Calculated properties

Task: estimate the r2SCAN result for the (110) surface of VMoRu in P4/nmm (8.5 Å film).
Answer: surface energy σ 2.7 J/m^2

Q: What does HISS give for a CuZnBi(110) slab in F-43m (8.7 Å film) (remark: doubtful: it includes the strain energy of another functional's geometry)?
A: The surface energy σ is 0.3 J/m^2.

Q: What does r2SCAN give for a V<sub>2</sub>WCr<sub>3</sub>(100) slab in Cmmm (8.3 Å film)?
A: The surface energy σ is 3.3 J/m^2.

Task: estimate the LDA result for the (110) surface of TiRhCoSn in F-43m (6.5 Å film) (remark: not the ground state; doubtful: it includes the strain energy of another functional's geometry).
Answer: surface energy σ 1.7 J/m^2

Q: What does rVV10 give for a Mn<sub>2</sub>FeGa(110) slab in Fm-3m (8.2 Å film) (remark: doubtful: it includes the strain energy of another functional's geometry)?
A: The surface energy σ is 2.1 J/m^2.

Task: estimate the PET-OMat-S (machine-learned potential) result for an orthorhombic cobalt diselenide(010) slab in Pnnm (14.3 Å film).
Answer: surface energy σ 0.4 J/m^2

Q: What does HSE06 give for a Nb<sub>4</sub>ZnSnC<sub>2</sub>(11-20) slab in P-6m2 (4.8 Å film) (remark: doubtful: it includes the strain energy of another functional's geometry)?
A: The surface energy σ is 2.3 J/m^2.

Task: estimate the MACE-MPA-0 (machine-learned potential) result for a V<sub>3</sub>Ru<sub>5</sub>(100) slab in Pbam (10.4 Å film).
Answer: surface energy σ 2.8 J/m^2

Q: What does PBEsol give for a Sc<sub>2</sub>CSe(11-20) slab in R3m (5.6 Å film)?
A: The surface energy σ is 0.8 J/m^2.

Task: estimate the PET-OMat-S (machine-learned potential) result for a TaIr<sub>2</sub>(101) slab in I4<sub>1</sub>/amd (7.7 Å film).
Answer: surface energy σ 2.9 J/m^2

Task: estimate the PBEsol result for the (100) surface of AlHfNbO6 in P42nm (4.7 Å film).
Answer: surface energy σ 1.1 J/m^2

Q: What does HSE06 give for an YCu<sub>3</sub>P<sub>2</sub>(001) slab in C2/m (6.3 Å film) (remark: doubtful: it includes the strain energy of another functional's geometry)?
A: The surface energy σ is 0.9 J/m^2.

Q: What does HSE06 give for a PbTe<sub>2</sub>(100) slab in I4/mcm (6.9 Å film) (remark: doubtful: it includes the strain energy of another functional's geometry)?
A: The surface energy σ is 0.2 J/m^2.

Task: estimate the rVV10 result for a RhCu(101) slab in I4<sub>1</sub>/amd (9.9 Å film) (remark: doubtful: it includes the strain energy of another functional's geometry).
Answer: surface energy σ 2.1 J/m^2

Q: What does rev-vdW-DF2 give for the (100) surface of CaMgPt2Al in I-4m2 (8.2 Å film) (remark: doubtful: it includes the strain energy of another functional's geometry)?
A: The surface energy σ is 1.2 J/m^2.

Q: What does HSE06 give for a Mg<sub>4</sub>NiCu<sub>2</sub>(0001) slab in R-3m (14.0 Å film) (remark: doubtful: it includes the strain energy of another functional's geometry)?
A: The surface energy σ is 0.8 J/m^2.